Calculations on Ca2BiScO6 (P21/c) with DD-RSH-CAM with spin-orbit coupling yield a calculated excess of the least direct gap over the band gap by DD-RSH-CAM of 0.19 eV. Calculations on rhombohedral MgCdTeSe (R3m, rhombohedral) with DD-RSH-CAM with spin-orbit coupling yield a calculated excess of the least direct gap over the band gap by DD-RSH-CAM of 0.00 eV. Calculations on trigonal yttrium oxide fluoride with DD-RSH-CAM with spin-orbit coupling yield a calculated excess of the least direct gap over the band gap by DD-RSH-CAM of 0.00 eV. Calculations on Tl2Te3 (C2/c) with DD-RSH-CAM with spin-orbit coupling yield a calculated excess of the least direct gap over the band gap by DD-RSH-CAM of 0.15 eV. With DD-RSH-CAM with spin-orbit coupling, we obtain for orthorhombic In2AlP3 (Imm2, orthorhombic) a calculated excess of the least direct gap over the band gap by DD-RSH-CAM of 0.00 eV. Calculations on fluorite cadmium difluoride (Fm-3m, cubic) with DD-RSH-CAM with spin-orbit coupling yield a calculated excess of the least direct gap over the band gap by DD-RSH-CAM of 0.66 eV. With DD-RSH-CAM with spin-orbit coupling, we obtain for half-Heusler ScRhTe a calculated excess of the least direct gap over the band gap by DD-RSH-CAM of 0.00 eV. With DD-RSH-CAM with spin-orbit coupling, we obtain for rhombohedral Th3AsN3 (R-3, rhombohedral) a calculated excess of the least direct gap over the band gap by DD-RSH-CAM of 0.06 eV. With DD-RSH-CAM with spin-orbit coupling, we obtain for rhombohedral YAlSe3 (R3m, rhombohedral) a calculated excess of the least direct gap over the band gap by DD-RSH-CAM of 0.00 eV. Calculations on LiMg2InTe4 (I-42m) with DD-RSH-CAM with spin-orbit coupling yield a calculated excess of the least direct gap over the band gap by DD-RSH-CAM of 0.00 eV. With DD-RSH-CAM with spin-orbit coupling, we obtain for tetragonal AgCuZnSiTe4 (I-4, tetragonal) a calculated excess of the least direct gap over the band gap by DD-RSH-CAM of 0.04 eV. With DD-RSH-CAM with spin-orbit coupling, we obtain for rhombohedral ordered Cd0.8Zn0.2Te (R3m, rhombohedral) a calculated excess of the least direct gap over the band gap by DD-RSH-CAM of 0.00 eV. Calculations on tetragonal BaLa2PtO5 (P4/mbm, tetragonal) with DD-RSH-CAM with spin-orbit coupling yield a calculated excess of the least direct gap over the band gap by DD-RSH-CAM of 0.15 eV. With DD-RSH-CAM with spin-orbit coupling, we obtain for orthorhombic cadmium hafnate (CdHfO3) (Pnma, orthorhombic) a calculated excess of the least direct gap over the band gap by DD-RSH-CAM of 0.00 eV. With DD-RSH-CAM with spin-orbit coupling, we obtain for orthorhombic ordered InAs0.25P0.75 (Amm2, orthorhombic) a calculated excess of the least direct gap over the band gap by DD-RSH-CAM of 0.00 eV. With DD-RSH-CAM with spin-orbit coupling, we obtain for tetragonal AgAl3Sb2Te2 (P-4m2, tetragonal) a calculated excess of the least direct gap over the band gap by DD-RSH-CAM of 0.00 eV. Calculations on tetragonal Zn2GeS4 (I-4, tetragonal) with DD-RSH-CAM with spin-orbit coupling yield a calculated excess of the least direct gap over the band gap by DD-RSH-CAM of 0.00 eV. With DD-RSH-CAM with spin-orbit coupling, we obtain for Lu2(CN2)3 (R-3c) a calculated excess of the least direct gap over the band gap by DD-RSH-CAM of 0.11 eV. Calculations on orthorhombic LiSrSb (Pnma, orthorhombic) with DD-RSH-CAM with spin-orbit coupling yield a calculated excess of the least direct gap over the band gap by DD-RSH-CAM of 0.00 eV. With DD-RSH-CAM with spin-orbit coupling, we obtain for monoclinic ordered Ga0.75Al0.25N (Pm, monoclinic) a calculated excess of the least direct gap over the band gap by DD-RSH-CAM of 0.00 eV. Calculations on monoclinic CaBiO3 (P21/c, monoclinic) with DD-RSH-CAM with spin-orbit coupling yield a calculated excess of the least direct gap over the band gap by DD-RSH-CAM of 0.76 eV. With DD-RSH-CAM with spin-orbit coupling, we obtain for Rb2HgSnS4 (C2) a calculated excess of the least direct gap over the band gap by DD-RSH-CAM of 0.09 eV. With DD-RSH-CAM with spin-orbit coupling, we obtain for stannite Cu2ZnSiTe4 (I-42m) a calculated excess of the least direct gap over the band gap by DD-RSH-CAM of 0.10 eV. With DD-RSH-CAM with spin-orbit coupling, we obtain for zircon-type scandium orthoarsenate (I41/amd, tetragonal) a calculated excess of the least direct gap over the band gap by DD-RSH-CAM of 0.00 eV.